We ran rev-vdW-DF2//r²SCAN+rVV10 on the reaction Ru(tmm)(CO)3 → Ru(tmm)(CO)2* + CO* (Ru(tmm)(CO)3 = tricarbonyl(trimethylenemethane)ruthenium) at a full inhibitor layer of benzenethiol (bound by PhSH → C6H5S* + ½ H2; 5.4 per nm²) on bare Cu(111) (1.48 nm² cell) (remark: not checked against measurements; a surface atom is drawn up, over an unknown barrier; from a constrained structure, not a true saddle) and found that its transition-state energy relative to the separated reactants is 2.57 eV, its surface reaction barrier starting from the adsorbed state is 2.94 eV and its change in transition-state energy on inhibition, inhibited minus uninhibited, most favourable site on each surface is 2.64 eV.
When the reaction [C4H9S]* + Ru(tmm)(CO)3 → [C4H9S]Ru(tmm)(CO)2* + CO (Ru(tmm)(CO)3 = tricarbonyl(trimethylenemethane)ruthenium) at a full inhibitor layer of butanethiol (bound by BuSH → C4H9S* + ½ H2; 5.7 per nm²) on bare Ru(0001) (1.57 nm² cell) is calculated with rev-vdW-DF2//r²SCAN+rVV10 (remark: not checked against measurements; from a constrained structure, not a true saddle), the transition-state energy relative to the separated reactants is 6.54 eV and the surface reaction barrier starting from the adsorbed state is 6.85 eV.
When the reaction O-H* + RuO4 → O* and (RuO4·H)* on Cu2O(100) with 5.6 bridging OH per nm² (a model of copper's native oxide) (1.43 nm² cell) is calculated with r²SCAN+rVV10 (remark: this method missed its lab check on barriers), the transition-state energy relative to the separated reactants is -1.72 eV.
When the reaction [C2H5O]* + MoOCl4 → Cl* + [C2H5O]MoOCl3 at a full inhibitor layer of ethanol (bound by EtOH + OH* → C2H5O* + H2O; 3.4 per nm²), less one molecule per cell, on a-SiO₂ slab with 4.1 surface OH per nm² (A = 1.45 nm² per cell) is calculated with ωB97M-V//r²SCAN+rVV10 (remark: not checked against measurements; one patch of a glass that a learned potential made; the slab has a lower form), the transition-state energy relative to the separated reactants is 0.33 eV, the surface reaction barrier starting from the adsorbed state is 1.39 eV, the reaction energy from the separated reactants to the adsorbed products is -0.53 eV and the reaction energy from the separated reactants to the separated products is 0.08 eV.
When the reaction O-H* + MoO2Cl2 → O-MoO2Cl* + HCl at a full inhibitor layer of 1,3-diisopropylimidazol-2-ylidene (bound by IiPr → IiPr*; 0.9 per nm²) on a-Al₂O₃ slab with 7.2 surface OH per nm² (A = 1.11 nm² per cell) is calculated with rev-vdW-DF2//r²SCAN+rVV10 (remark: not checked against measurements; one patch of a glass that a learned potential made; the slab has a lower form), the transition-state energy relative to the separated reactants is -0.88 eV, the surface reaction barrier starting from the adsorbed state is 0.69 eV, the reaction energy from the separated reactants to the adsorbed products is -1.60 eV and the reaction energy from the separated reactants to the separated products is -0.95 eV.
We ran optB88-vdW//r²SCAN+rVV10 on the reaction Ru(EtCp)* + H2 → RuH(EtCp)* + H* (with that H on an atom that held the fragment) on amorphous Si3N4 with 4.3 NH2 and 4.3 NH per nm², carrying the product of N-H* + Ru(EtCp)(dmpd) → N-Ru(EtCp)* + Hdmpd (A = 1.16 nm² per cell) (remark: not checked against measurements; a higher saddle may lie on the way; an unconfirmed saddle; its edge-sharing tetrahedra may be unusually reactive; one patch of a glass that a learned potential made; the precursor's own reaction is doubtful; the reference surface relaxed to a lower form; the slab has a lower form) and found that its transition-state energy relative to the separated reactants is 0.81 eV.
When the reaction O-[C3H9Si]* + HfCp2Cl2 → O-Hf(C5H5)2Cl* + [C3H9Si]Cl (HfCp2Cl2 = dichlorobis(cyclopentadienyl)hafnium) at a full inhibitor layer of (dimethylamino)trimethylsilane (bound by SiMe3(NMe2) + H* → SiC3H9* + C2H7N; 2.5 per nm²), less one molecule per cell, on a-HfO₂ slab with 6.7 surface OH per nm² (A = 1.19 nm² per cell) is calculated with optB88-vdW//r²SCAN+rVV10 (remark: not checked against measurements; one patch of a glass that a learned potential made), the transition-state energy relative to the separated reactants is 1.53 eV, the surface reaction barrier starting from the adsorbed state is 2.84 eV, the reaction energy from the separated reactants to the adsorbed products is -0.97 eV and the reaction energy from the separated reactants to the separated products is -0.09 eV.
We ran r²SCAN+rVV10 on the reaction O-[C3H9Si]* + MoCl5 → O-MoCl4* + [C3H9Si]Cl at a full inhibitor layer of (dimethylamino)trimethylsilane (bound by SiMe3(NMe2) + H* → SiC3H9* + C2H7N; 2.7 per nm²) on amorphous WO₃ with 4.1 × 10¹⁴ OH/cm² (model of W native oxide) (A = 1.46 nm² per cell) (remark: not checked against measurements; a surface atom is drawn up, over an unknown barrier; an unconfirmed saddle; one patch of a glass that a learned potential made) and found that its transition-state energy relative to the separated reactants is 1.86 eV and its surface reaction barrier starting from the adsorbed state is 2.34 eV.